Calculated properties

formula & symmetry & functional & result \\
\hline
Ge1 Pb1 & P3m1, #156 & vdW-DF3-opt1 & density of states within about 0.2 eV of the Fermi energy 0.440 states/eV per atom \\
K1 Rb1 Se4 Sr1 Zn2 & Cm, #8 & r2SCAN & effective mass of electrons 0.25 m₀ \\